Computed values

scalar-relativistic PBE0 predicts that an isolated pair of neutral Tc and Ir atoms (lowest electronic state found, head-on collision, by centre-of-mass energy) (remark: not checked against measurements) has a r_min at 300 eV of 0.953 Å, a r_min at 1000 eV of 0.726 Å and a r_min at 3000 eV of 0.533 Å.